Computed values

According to HSE06 on r2SCAN geometries, an O atom (bonded to 1 In, 1 Ga and 2 Zn; 3.21 Å from the defect) at interstitial H (charge -1; as H on metal; nearest metals In at 1.8 Å, In at 2.2 Å, Zn at 2.4 Å, Ga at 3.1 Å and Ga at 3.3 Å) in InGaZnO₄ in the amorphous phase (remark: such values missed their lab check; a learned potential made the glass; usually not the lowest form at this charge; includes a lasting rearrangement of the glass; the sign means little, as η is near 1) has an oxygen-17 quadrupolar coupling C_Q of 1.17 MHz.
At the r2SCAN meta-GGA level, an O atom (bonded to 3 In and 1 Ga; 2.98 Å from the defect) at an O vacancy holding one H (charge -1; as H on metal; the missing O was bonded to 2 In and 2 Ga; nearest metals Ga at 1.8 Å, In at 2.3 Å, In at 2.6 Å, Ga at 3.4 Å and Ga at 3.5 Å) in amorphous In-Ga oxide (In:Ga = 3:1) (remark: such values missed their lab check; a learned potential made the glass; the structure isn't a minimum in HSE06; it may ionize in a larger cell; metals trap two of the electrons, and in HSE06 such forms are almost never as stable as charge +1; includes a lasting rearrangement of the glass) shows an oxygen-17 quadrupolar coupling C_Q of -3.22 MHz and a quadrupolar asymmetry parameter η_Q of 0.83.
According to HSE06 on r2SCAN geometries, an O atom (bonded to 2 In and 1 Ga; 3.92 Å from the defect) at an O vacancy (charge +2; the missing O was bonded to 2 In and 1 Ga; nearest metals In at 1.6 Å, Ga at 2.6 Å, In at 2.6 Å, Ga at 3.1 Å and Ga at 3.6 Å) in amorphous indium-gallium oxide (1:2 In:Ga) (remark: such values missed their lab check; a learned potential made the glass; includes a lasting rearrangement of the glass) has an oxygen-17 quadrupolar coupling C_Q of 4.28 MHz.
According to HSE06 on r2SCAN geometries, an O atom (bonded to 1 In, 2 Ga and 1 Zn; 2.93 Å from the defect) at an O vacancy holding two H (charge +2; as one H on metal and a hydroxyl; the missing O was bonded to 1 In, 1 Ga and 1 Zn; nearest metals Ga at 1.7 Å, In at 2.3 Å, Zn at 2.4 Å, In at 3.3 Å and Zn at 3.4 Å) in In-Ga-Zn oxide (amorphous, 2:1:2 metal atomic ratio) (remark: such values missed their lab check; a learned potential made the glass) has an oxygen-17 quadrupolar coupling C_Q of 1.51 MHz.
At the LAK on r2SCAN geometries level, an O atom (bonded to 2 Ga and 1 Zn; 3.39 Å from the defect) at an O vacancy holding two H (charge +2; as one H on metal and a hydroxyl; the missing O was bonded to 2 Ga and 1 Zn; nearest metals Ga at 1.8 Å, Ga at 1.9 Å, Zn at 3.2 Å, Ga at 3.4 Å and Ga at 3.5 Å) in amorphous Ga-Zn oxide (Ga:Zn = 2:1) (remark: such values missed their lab check; a learned potential made the glass) shows an oxygen-17 quadrupolar coupling C_Q of 5.16 MHz.
At the r2SCAN meta-GGA level, an O atom (bonded to 1 In and 3 Ga; to 1 In and 2 Ga without the defect; 2.28 Å from the defect) at an O vacancy (charge 0; the missing O was bonded to 3 Ga; nearest metals Ga at 1.4 Å, Ga at 1.8 Å, Ga at 2.2 Å, Ga at 3.4 Å and Ga at 3.4 Å) in amorphous indium-gallium oxide (1:5 In:Ga) (remark: such values missed their lab check; a learned potential made the glass) shows an oxygen-17 quadrupolar coupling C_Q of -3.49 MHz and a quadrupolar asymmetry parameter η_Q of 0.83.
According to LAK on r2SCAN geometries, an O atom (bonded to 1 In and 2 Ga at 1.85 to 2.08 Å) in amorphous indium-gallium oxide (1:1 In:Ga) (defect-free, quenched sample 5) (remark: such values missed their lab check; a learned potential made the glass) has an oxygen-17 quadrupolar coupling C_Q of 3.78 MHz.
According to LAK on r2SCAN geometries, an O atom (bonded to 2 In and 2 Zn; 2.92 Å from the defect) at an O vacancy holding one H (charge +1; as H on metal; the missing O was bonded to 3 In and 1 Zn; nearest metals Zn at 2.0 Å, In at 2.3 Å, In at 2.4 Å, In at 2.8 Å and In at 2.8 Å) in In-Ga-Zn oxide (amorphous, 5:1:6 metal atomic ratio) (remark: such values missed their lab check; a learned potential made the glass; the sign means little, as η is near 1) has an oxygen-17 quadrupolar coupling C_Q of 2.11 MHz.
At the LAK on r2SCAN geometries level, an O atom (bonded to 3 In; 3.11 Å from the defect) at an O vacancy with one H 2.7 Å away (charge -1; as H on metal; the missing O was bonded to 1 In, 1 Ga and 1 Zn; the metals nearest to the vacant site are Zn at 1.8 Å, In at 1.8 Å, In at 2.8 Å, In at 2.9 Å and Ga at 3.1 Å) in In-Ga-Zn oxide (amorphous, 4:2:3 metal atomic ratio) (remark: such values missed their lab check; a learned potential made the glass; metals trap two of the electrons, and in HSE06 such forms are almost never as stable as charge +1) shows an oxygen-17 quadrupolar coupling C_Q of 3.21 MHz.
According to LAK on r2SCAN geometries, an O atom (bonded to 3 Ga and 1 Zn at 1.90 to 2.33 Å) in amorphous gallium-zinc oxide (1:1 Ga:Zn) (defect-free, quenched sample 8) (remark: such values missed their lab check; a learned potential made the glass) has an oxygen-17 quadrupolar coupling C_Q of -2.78 MHz.
According to LAK on r2SCAN geometries, an O atom (bonded to 1 In and 3 Zn at 1.95 to 2.17 Å) in amorphous In-Zn oxide (In:Zn = 1:2) (defect-free, quenched sample 7) (remark: such values missed their lab check; a learned potential made the glass) has an oxygen-17 quadrupolar coupling C_Q of -1.90 MHz.
At the r2SCAN with semicore states level, an O atom (bonded to 2 Ga and 1 Zn at 1.82 to 2.04 Å) in In-Ga-Zn oxide (amorphous, 2:3:1 metal atomic ratio) (defect-free, quenched sample 6) (remark: such values missed their lab check; a learned potential made the glass) shows an oxygen-17 quadrupolar coupling C_Q of 5.54 MHz.
At the r2SCAN meta-GGA level, an O atom (bonded to 3 Ga; 3.43 Å from the defect) at interstitial H (charge +1; as a hydroxyl; nearest metals Ga at 2.4 Å, Ga at 2.4 Å, Ga at 2.8 Å, Zn at 2.9 Å and Ga at 3.0 Å) in amorphous In-Ga-Zn oxide (In:Ga:Zn = 1:4:1) (remark: such values missed their lab check; a learned potential made the glass) shows an oxygen-17 quadrupolar coupling C_Q of 2.63 MHz and a quadrupolar asymmetry parameter η_Q of 0.44.
At the HSE06 on r2SCAN geometries level, an O atom (neighbours Zn at 2.00 Å (which has 4 O), In at 2.10 Å (6 O), In at 2.17 Å (3 O); 2.48 Å from the defect) at an O vacancy with one H 2.7 Å away (charge -1; as H on metal; the missing O was bonded to 4 In; the metals nearest to the vacant site are In at 1.9 Å, In at 2.3 Å, In at 2.6 Å, In at 2.7 Å and In at 2.8 Å) in In-Ga-Zn oxide (amorphous, 3:1:1 metal atomic ratio) (remark: such values missed their lab check; a learned potential made the glass; it may ionize in a larger cell; metals trap two of the electrons, and in HSE06 such forms are almost never as stable as charge +1) shows an oxygen-17 quadrupolar coupling C_Q of 5.33 MHz and a quadrupolar asymmetry parameter η_Q of 0.85.
According to LAK on r2SCAN geometries, an O atom (bonded to 2 In and 2 Zn; 3.73 Å from the defect) at interstitial H (charge -1; as a hydroxyl; nearest metals Zn at 2.5 Å, Zn at 2.8 Å, In at 2.8 Å, In at 2.8 Å and Zn at 2.8 Å) in amorphous In-Ga-Zn oxide (In:Ga:Zn = 5:1:3) (remark: such values missed their lab check; a learned potential made the glass; it may ionize in a larger cell; metals trap two of the electrons, and in HSE06 such forms are almost never as stable as charge +1; includes a lasting rearrangement of the glass) has an oxygen-17 quadrupolar coupling C_Q of -2.41 MHz.
At the LAK on r2SCAN geometries level, an O atom (bonded to 4 In at 2.10 to 2.30 Å) (the higher in coupling of 2 such) in In₂O₃ in the amorphous phase (defect-free, quenched sample 5) (remark: such values missed their lab check; a learned potential made the glass) shows an oxygen-17 quadrupolar coupling C_Q of -1.49 MHz.
At the HSE06 on r2SCAN geometries level, an O atom (bonded to 1 Ga and 3 Zn; 3.34 Å from the defect) at an O vacancy (charge +2; the missing O was bonded to 1 In and 2 Ga; nearest metals Ga at 1.7 Å, In at 2.3 Å, Ga at 2.9 Å, Ga at 3.0 Å and In at 3.5 Å) in In-Ga-Zn oxide (amorphous, 3:2:1 metal atomic ratio) (remark: such values missed their lab check; a learned potential made the glass) shows an oxygen-17 quadrupolar coupling C_Q of 3.87 MHz.
At the HSE06 on r2SCAN geometries level, an O atom (bonded to 4 Zn; 3.55 Å from the defect) at an O vacancy with one H 2.7 Å away (charge -1; as H on metal; the missing O was bonded to 4 Zn; the metals nearest to the vacant site are Zn at 1.6 Å, Zn at 1.7 Å, Zn at 1.7 Å, Zn at 2.8 Å and Zn at 3.1 Å) in amorphous indium-zinc oxide (1:5 In:Zn) (remark: such values missed their lab check; a learned potential made the glass; metals trap two of the electrons, and in HSE06 such forms are almost never as stable as charge +1) shows an oxygen-17 quadrupolar coupling C_Q of 1.36 MHz.
According to HSE06 on r2SCAN geometries, an O atom (bonded to 2 In and 2 Zn; 3.09 Å from the defect) at interstitial H (charge -1; as H on metal; nearest metals In at 2.0 Å, In at 2.1 Å, In at 2.8 Å, In at 3.0 Å and Zn at 3.0 Å) in amorphous indium-zinc oxide (2:1 In:Zn) (remark: such values missed their lab check; a learned potential made the glass; usually not the lowest form at this charge; includes a lasting rearrangement of the glass) has an oxygen-17 quadrupolar coupling C_Q of 2.34 MHz.
At the r2SCAN with semicore states level, an O atom (bonded to 1 In and 3 Zn at 1.95 to 2.28 Å) (the lower in coupling of 2 such) in amorphous In-Zn oxide (In:Zn = 1:3) (defect-free, quenched sample 5) (remark: such values missed their lab check; a learned potential made the glass) shows an oxygen-17 quadrupolar coupling C_Q of 2.80 MHz.
At the r2SCAN meta-GGA level, an O atom (bonded to 2 Ga and 1 Zn; 3.36 Å from the defect) at interstitial H (charge +1; as a hydroxyl; nearest metals Ga at 2.3 Å, Zn at 2.4 Å, Zn at 2.5 Å, Zn at 2.7 Å and Ga at 2.9 Å) in In-Ga-Zn oxide (amorphous, 1:3:2 metal atomic ratio) (remark: such values missed their lab check; a learned potential made the glass; includes a lasting rearrangement of the glass) shows an oxygen-17 quadrupolar coupling C_Q of 4.10 MHz and a quadrupolar asymmetry parameter η_Q of 0.70.
At the r2SCAN meta-GGA level, an O atom (bonded to 2 Ga and 1 Zn; to 2 Ga and 2 Zn without the defect; 2.08 Å from the defect) at an O vacancy (charge 0; the missing O was bonded to 3 Ga; nearest metals Ga at 1.5 Å, Ga at 1.6 Å, Ga at 2.2 Å, Ga at 3.1 Å and Zn at 3.5 Å) in amorphous Ga-Zn oxide (Ga:Zn = 5:1) (remark: such values missed their lab check; a learned potential made the glass) shows an oxygen-17 quadrupolar coupling C_Q of 4.68 MHz and a quadrupolar asymmetry parameter η_Q of 0.27.
According to r2SCAN meta-GGA, an O atom (bonded to 2 In and 1 Ga; 2.77 Å from the defect) at an O vacancy (charge +2; the missing O was bonded to 4 In; nearest metals In at 2.3 Å, In at 2.3 Å, In at 2.5 Å, In at 2.7 Å and Ga at 3.8 Å) in amorphous indium-gallium oxide (2:1 In:Ga) (remark: such values missed their lab check; a learned potential made the glass) has an oxygen-17 quadrupolar coupling C_Q of 5.40 MHz and a quadrupolar asymmetry parameter η_Q of 0.46.
According to r2SCAN meta-GGA, an O atom (bonded to 1 Ga and 2 Zn; to 1 Ga and 3 Zn without the defect; 2.73 Å from the defect) at an O vacancy (charge 0; the missing O was bonded to 1 Ga and 3 Zn; nearest metals Ga at 1.6 Å, Zn at 1.7 Å, Zn at 1.8 Å, Zn at 2.7 Å and Zn at 3.0 Å) in In-Ga-Zn oxide (amorphous, 1:3:6 metal atomic ratio) (remark: such values missed their lab check; a learned potential made the glass) has an oxygen-17 quadrupolar coupling C_Q of 3.21 MHz and a quadrupolar asymmetry parameter η_Q of 0.61.
At the LAK on r2SCAN geometries level, an O atom (bonded to 3 Ga at 1.85 to 1.89 Å) (the lower in coupling of 2 such) in Ga₂O₃ in the amorphous phase (defect-free, quenched sample 7) (remark: such values missed their lab check; a learned potential made the glass) shows an oxygen-17 quadrupolar coupling C_Q of 5.15 MHz.
According to r2SCAN meta-GGA, an O atom (bonded to 4 Zn; 2.82 Å from the defect) at an O vacancy holding one H (charge +1; as H on metal; the missing O was bonded to 1 Ga and 2 Zn; nearest metals Ga at 1.7 Å, Zn at 1.9 Å, Zn at 2.1 Å, Ga at 3.2 Å and Zn at 3.2 Å) in amorphous gallium-zinc oxide (1:5 Ga:Zn) (remark: such values missed their lab check; a learned potential made the glass) has an oxygen-17 quadrupolar coupling C_Q of 3.43 MHz and a quadrupolar asymmetry parameter η_Q of 0.61.
According to HSE06 on r2SCAN geometries, an O atom (bonded to 2 In and 2 Zn; 3.53 Å from the defect) at an O vacancy with one H 2.1 Å away (charge -1; as H on metal; the missing O was bonded to 3 In and 1 Zn; the metals nearest to the vacant site are In at 1.6 Å, In at 1.8 Å, Zn at 2.4 Å, In at 2.8 Å and In at 3.5 Å) in In-Ga-Zn oxide (amorphous, 10:1:1 metal atomic ratio) (remark: such values missed their lab check; a learned potential made the glass; it may ionize in a larger cell; metals trap two of the electrons, and in HSE06 such forms are almost never as stable as charge +1) has an oxygen-17 quadrupolar coupling C_Q of 1.28 MHz.
At the LAK on r2SCAN geometries level, an O atom (bonded to 4 In at 2.07 to 2.46 Å) in amorphous indium-zinc oxide (5:1 In:Zn) (defect-free, quenched sample 7) (remark: such values missed their lab check; a learned potential made the glass) shows an oxygen-17 quadrupolar coupling C_Q of 3.10 MHz.
According to r2SCAN meta-GGA, an O atom (bonded to 4 In; to 3 In and 1 Zn without the defect; 2.44 Å from the defect) at an O vacancy with one H 2.3 Å away (charge -1; as H on metal; the missing O was bonded to 1 In and 3 Zn; the metals nearest to the vacant site are In at 1.5 Å, Zn at 1.7 Å, Zn at 1.9 Å, Zn at 2.4 Å and Zn at 3.4 Å) in amorphous In-Zn oxide (In:Zn = 1:1) (remark: such values missed their lab check; a learned potential made the glass; it may ionize in a larger cell; metals trap two of the electrons, and in HSE06 such forms are almost never as stable as charge +1) has an oxygen-17 quadrupolar coupling C_Q of 3.18 MHz and a quadrupolar asymmetry parameter η_Q of 0.24.
According to r2SCAN meta-GGA, an O atom (bonded to 2 Ga and 1 Zn; 2.76 Å from the defect) at an O vacancy (charge +2; the missing O was bonded to 1 Ga and 3 Zn; nearest metals Ga at 1.8 Å, Zn at 2.2 Å, Zn at 2.3 Å, Zn at 2.3 Å and Zn at 3.1 Å) in amorphous gallium-zinc oxide (1:2 Ga:Zn) (remark: such values missed their lab check; a learned potential made the glass) has an oxygen-17 quadrupolar coupling C_Q of 4.92 MHz and a quadrupolar asymmetry parameter η_Q of 0.71.
According to HSE06 on r2SCAN geometries, an O atom (bonded to 1 Ga and 2 Zn; 2.65 Å from the defect) at an O vacancy holding one H (charge +1; as H on metal; the missing O was bonded to 2 In and 2 Zn; nearest metals In at 1.9 Å, Zn at 2.0 Å, Zn at 2.2 Å, In at 3.0 Å and Ga at 3.0 Å) in In-Ga-Zn oxide (amorphous, 1:1:4 metal atomic ratio) (remark: such values missed their lab check; a learned potential made the glass) has an oxygen-17 quadrupolar coupling C_Q of 4.58 MHz.
At the LAK on r2SCAN geometries level, an O atom (bonded to 2 In and 2 Zn at 1.98 to 2.13 Å) in In-Ga-Zn oxide (amorphous, 2:1:3 metal atomic ratio) (defect-free, quenched sample 6) (remark: such values missed their lab check; a learned potential made the glass) shows an oxygen-17 quadrupolar coupling C_Q of -2.90 MHz.